First-principles data

Formula  Space group  Case  Method  Remark  Result
cubic AlFe2Si  Fm-3m  (110) facet, 5.9-Å-thick slab  LDA  doubtful  density of states within about 0.2 eV of the Fermi energy 1.448 states/eV per atom
tetragonal CoCuAl  I4mm  (110) facet, 6.0-Å-thick slab  WC  -  density of states within about 0.2 eV of the Fermi energy 1.040 states/eV per atom; spin polarisation in the vicinity of the Fermi level -54.20 %; highest spin magnetic moment among all atomic sites 0.963 μ_B